DFT results

Cs3As2F9 (#164) by r²SCAN → F 2p orbital occupancy per atom 5.6, mean energy of the filled fluorine 2p states measured from the valence band edge -4.64 eV
RbBr2F11 (#140) by r²SCAN → me* 4.60 mₑ